Simulation summary

According to HSE06-D3(BJ)//r2SCAN+rVV10, the reaction O-H* + Y(MeCp)3 → O-Y(MeCp)2* + MeCpH (Y(MeCp)3 = tris(methylcyclopentadienyl)yttrium) at a full inhibitor layer of (dimethylamino)trimethylsilane (bound by SiMe3(NMe2) + H* → SiC3H9* + C2H7N; 2.5 per nm²), less one molecule per cell, on amorphous HfO2 surface bearing 6.7 OH groups per nm² (1.19 nm² cell) (remark: not checked against measurements; one patch of a glass that a learned potential made) has a transition-state energy relative to the separated reactants of 0.12 eV, an energy barrier with respect to the adsorbed state of 1.36 eV, an increase in TS energy caused by the inhibitor, relative to the uninhibited surface, each at its best site of 1.16 eV, a ΔE_r for forming the adsorbed products from the non-interacting reactants of -0.50 eV and a ΔE_r for non-interacting reactants going to non-interacting products of -1.07 eV.
According to r2SCAN+rVV10, the reaction Ta(NtBu)(NMe2)3 → C10H26N4Ta* + H* (by C-H scission; Ta(NtBu)(NMe2)3 = (tert-butylimido)tris(dimethylamido)tantalum) at a full inhibitor layer of butanethiol (bound by BuSH → C4H9S* + ½ H2; 6.1 per nm²), less one molecule per cell, on clean W(110) (1.48 nm² cell) (remark: not checked against measurements; from a constrained structure, not a true saddle; the reference layer relaxed to a lower form) has a transition-state energy relative to the separated reactants of 2.39 eV, an energy barrier with respect to the adsorbed state of 3.13 eV and an increase in TS energy caused by the inhibitor, relative to the uninhibited surface, each at its best site of 6.41 eV.
According to rev-vdW-DF2//r2SCAN+rVV10, the reaction Ru(EtCp)2 → Ru(EtCp)* + EtCp* (Ru(EtCp)2 = bis(ethylcyclopentadienyl)ruthenium) at a full inhibitor layer of butyltrihydroxysilane (bound by Si(nBu)(OH)3 → SiC4H11O3* + ½ H2; 5.4 per nm²) on clean Cu(111) (1.48 nm² cell) (remark: not checked against measurements; a surface atom is drawn up, over an unknown barrier; from a constrained structure, not a true saddle; the reference layer relaxed to a lower form) has a transition-state energy relative to the separated reactants of 4.21 eV and an energy barrier with respect to the adsorbed state of 4.65 eV.